DFT results

[RPA@r2SCAN] As2O3 (No. 5) (remark: doubtful: it includes the strain energy of another functional's geometry): formation energy per atom = -1.33 eV per atom; vs experiment: As2O3 (phase not stated): formation enthalpy -154.1 kcal/mol, or -1.336 eV/atom (298 K)
[r2SCAN+D3(BJ)] TiMo2S3Se3 (No. 8): average distance from Mo to its 6 nearest neighbors = 2.491 angstrom
[r2SCAN] L12 TiPd3 (remark: doubtful: the average over energy may be far from the value at the Fermi level itself, and can even change the other way): DOS within ~0.4 eV of EF = 0.815 states/eV per atom
[PBEsol+DMFT] Fe4GaAl5 (No. 123): largest lasting magnetic moment of any d shell in the paramagnetic regime = 0.649 Bohr magnetons, maximum short-time (τ = 0) d-shell moment = 1.755 Bohr magnetons
[HSE06] TiGeO4 (100) (No. 12), 9.3 Å film: calculated electronic band gap = 3.66 eV
[HSE12s] ZrRuIn, (010) surface slab, about 12 Å thick ({001} on the underlying tetragonal axes), with Ga for the outermost In: DOS within ~0.2 eV of EF = 0.673 states/eV per atom
[SG4] Sc3Rh (No. 62) (remark: doubtful: it includes the strain energy of another functional's geometry): formation energy per atom = -0.49 eV per atom
[mBEEF] B20 NiSi (No. 198), Au_Si center, 1 in 16: DOS within ~0.4 eV of EF = 0.314 states/eV per atom
[PBEsol] VRu2Zn (No. 123): C33 = 292.1 GPa, C44 = 96.39 GPa, Poisson's ratio νH in the Hill approximation = 0.332
[r2SCAN] alpha-CTa2 (11-20), 4.6 Å film: average nearest-neighbor distance = 2.101 angstrom, slab thickness between the outermost nuclei = 3.006 angstrom, closest atom–atom distance = 2.068 angstrom
[HSE03] KCaAs (100) (No. 129), 12.7 Å film: E_vac − E_VBM = 3.71 eV
[rev-vdW-DF2] AsP3Se6 (Cm): formation energy per atom = -0.01 eV per atom
[PBEsol] Nb6CN2 (No. 162) (remark: without LO-TO splitting): top zone-centre optical mode = 662 cm-1
[PBEsol] Nb2Ru, (001) surface slab, about 10 Å thick: DOS within ~0.2 eV of EF = 1.510 states/eV per atom
[PET-OMat-S (machine-learned potential)] Sc12SbAsSe10 (No. 12): formation energy per atom = -1.52 eV per atom
[PBEsol] SrIrSi3 (No. 42): V/N = 18.0 Å³/atom
[HISS] RuAl12 (No. 204), Ru_Al^× center, 26-atom cell: DOS within ~0.4 eV of EF = 0.266 states/eV per atom
[r2SCAN] BaCu2Se2 (11-20) (No. 164), 8.3 Å film: EA = 2.13 eV
[r2SCAN] SrLaPt2P2 (P-3m1), (11-20) surface, 8.3 Å film: γ_surf = 1.21 J/m²
[PBEsol] Cd3ZnSTe3 (No. 160), Cd_Zn^× center, 32-atom cell, from the pure elements: energy of formation = 0.04 eV
[SevenNet-0 (machine-learned potential)] Bi2SeO6 (No. 68): V/N = 14.4 Å³/atom
[PBEsol] MnPtCuAl, (110) surface slab, about 11 Å thick, with Ga for the outermost Al: average nearest-neighbor distance = 2.554 angstrom, vertical distance between the top and bottom atoms = 8.678 angstrom, nearest-neighbour distance from a substitution site to the rest of the slab = 2.572 angstrom
[r2SCAN+rVV10] Hf3Rh2NiGa3 (P-62m): V/N = 16.0 Å³/atom
[r2SCAN] Li3Tl2Br5 (010) (No. 12), 8.3 Å film: γ_surf = 0.20 J/m²